Simulation summary

Q: What does r²SCAN give for TaRhP [P31m] (remark: doubtful: the average over energy may be far from the value at the Fermi level itself, and can even change the other way)?
A: The density of states within about 0.4 eV of the Fermi level is 0.482 states/eV per atom.

Task: estimate the r²SCAN result for SrPd2Al [Pmmn].
Answer: density of states within about 0.2 eV of the Fermi level 0.315 states/eV per atom

Task: estimate the r²SCAN result for a (110)-oriented film of MnAu2Zn (~9 Å thick, outermost Au replaced by Ag) (remark: doubtful).
Answer: spin polarisation near the Fermi level -7.44 %

Q: What does SOGGA11 give for TiRu2Ni2Al3 [Amm2]?
A: The bulk modulus is 165 GPa.

Q: What does PBEsol give for a neutral H interstitial in SrCa3Au4 [P4/mmm] (32-atom cell)?
A: The density of states within about 0.4 eV of the Fermi level is 0.567 states/eV per atom.

Task: estimate the LDA result for the neutral Va_P defect in ScPt5P [P4/mmm] (pure-element reservoirs, 28-atom supercell) (remark: doubtful: it includes the strain energy of another functional's geometry).
Answer: formation energy 3.55 eV

Q: What does PET-OMat-S (machine-learned potential) give for HfTiCu [I4mm]?
A: The shear modulus (Hill average) is 52.00 GPa, the Young's modulus (Hill average) is 135.6 GPa, the elastic constant C11 is 184.7 GPa, the elastic constant C12 is 63.83 GPa, the elastic constant C13 is 96.22 GPa and the elastic constant C33 is 156.8 GPa.

Q: What does MVS give for a (010)-oriented film of OsTe2 (~13 Å thick, outermost Te replaced by Se)?
A: The ionization energy is 5.21 eV.

Q: What does r²SCAN give for W2MoAl3N6 [P3m1]?
A: The density of states within about 0.4 eV of the Fermi level is 0.280 states/eV per atom, the spin polarisation near the Fermi level is -26.49 % and the largest spin moment on one atom is 0.333 μB.

Task: estimate the r²SCAN result for CuAl2Se3I [Cm].
Answer: calculated smallest direct gap 1.652 eV

Task: estimate the r²SCAN result for the neutral Ca_Al defect (site 2 of 4) in BaCa3Al8 [P3m1] (supercell size: 36 atoms).
Answer: mean outward shift of the defect site's first shell of neighbours 0.124 Å and largest shift of a host atom 0.144 Å

Q: What does r²SCAN+SOC give for a 2D form of Fe2Te [P-3m1] (2-layer)?
A: The magnetic moment is 1.74 μB per atom.